DFT results

Within the study of doping limits (r2SCAN+rVV10, against HSE06's band edges), hexagonal LuAl₃C₃ [P6₃/mmc, #194] is found to have a CBM energy minus n-type Fermi-level pinning energy of -1.09 eV, an E_pin(p-type) − E_VBM of -0.26 eV and a larger of the n-type and p-type doping limits of -0.26 eV.
Within the study of doping limits (r2SCAN+rVV10, against HSE06's band edges), tetragonal ordered ZnTe₀.₅Se₀.₅ [I4̄2d, #122] is found to have a CBM energy minus n-type Fermi-level pinning energy of 0.23 eV and an E_pin(p-type) − E_VBM of -0.47 eV.